DFT results

CoSi2-on-CoSi2(111) thermal ALD (Si-terminated starting surface, Co(CH2CHCH2)(CO)3 pulse then SiH2Cl2 pulse), doses: 10 Pa for 2 s then 100 Pa for 10 s, with 5 s purges by a mean-field microkinetic model on optB88-vdW//rev-vdW-DF2 (worse than guessing on published processes) (remark: this model missed its lab check; growth from the precursor alone may be false; the model has no sink for the precursor's carbon, so any that stays limits growth; saturation is unsure, as dense layers rebuild the surface; unlimited, CVD-like growth from an endless supply of gas, with solid C favoured) -> net Co growth per cycle at 400 °C 12 atoms/nm², net Si growth per cycle at 400 °C 23 atoms/nm²
thermal atomic layer deposition of CoSi on the Co/Si-terminated (100) surface of CoSi by sequential exposure to Co(acac)3, SiHCl3 and H2, doses: 10 Pa for 2 s then 100 Pa for 10 s then 100 Pa for 10 s, with 5 s purges, acac: acetylacetonate by a mean-field microkinetic model on optB88-vdW//rev-vdW-DF2 (worse than guessing on published processes) (remark: this model missed its lab check; the model has no sink for the precursor's carbon, so any that stays limits growth; some by-products' volatility is assumed; no growth of CoSi, with solid SiO2 favoured; that may be false, as this functional puts deposition too far uphill; not yet steady) -> net Co growth per cycle at 100 °C 0.0083 atoms/nm², net Si growth per cycle at 100 °C 0.0085 atoms/nm²